DFT results

formula; symmetry; system; method; result
InGaZnO4; P2/m; complex of a substitutional nitrogen impurity at the oxygen site and a substitutional silicon impurity at the gallium site, C1-symmetry configuration with q = +2, row-wise Ga–Zn order; RPBE at r2SCAN's lattice; "average distance between the defect Si atom and 2 neighboring O atoms 1.659 Å; bond length r(N–O) in the defect centre 1.605 Å"
HfSiO4; I41/amd; silicon on the hafnium site, charge state -2, C1 symmetry; HSE06 at r2SCAN's lattice; average distance between the defect Si atom and 2 neighboring O atoms 1.898 Å
HfZrO4; Pc; complex of a substitutional silicon impurity at the hafnium site and a vacancy on the zirconium sublattice, polar orthorhombic polymorph, Hf/Zr ordered in alternate (001) layers, net charge -4, local symmetry C1; HSE06 at r2SCAN's lattice; average distance between the defect Si atom and 2 neighboring O atoms 1.606 Å